Simulation summary

DFT-HSE06 predicts that a near-interface Si vacancy in a pseudomorphic Si0.75Ge0.25/Si(001) heterostructure (0.7 Å into the Si from interface 1, at a site bonded to 4 Si) (remark: one site in one model; a nearby site is lower; a lower state of another sort isn't counted; this method missed its lab check) has a vertical charge transition level above the Si0.75Ge0.25 VBM (charge 0 → -1) of 0.68 eV, a reorganization energy in the final charge state, q = 0 → -1 of 0.22 eV, a vertical charge transition level above the Si0.75Ge0.25 VBM (charge -1 → 0) of 0.31 eV, a reorganization energy in the final charge state, q = -1 → 0 of 0.15 eV and a mass-weighted distortion ΔQ (0/-1) of 3.5 amu^½ Å.